Computed values

(0 1 0)-oriented intermetallic MnPt2Zn8 surface (Immm), 10.5-Å-thick slab | DFT (PBEsol) (remark: not the ground state) | density of states within about 0.2 eV of the Fermi level 0.396 states/eV per atom | largest spin moment on one atom 3.518 μB
Sc2AuAg3 (P4mm), Zr substituting for Sc (next to 9 Ag and 1 Au), 1 in 8 | r2SCAN+SOC | density of states within about 0.4 eV of the Fermi level 0.369 states/eV per atom
SeSr6Te5 (C2/m), Cl at the Te position (ClTe) (site 1 of 3), sublattice concentration 1/15 | MACE-MPA-0+D3(BJ) (machine-learned potential) | substitution energy -0.62 eV
(1 1 0)-oriented intermetallic GdCu surface (Pm-3m), 14.6-Å-thick slab | DFT (r2SCAN) | work function 3.12 eV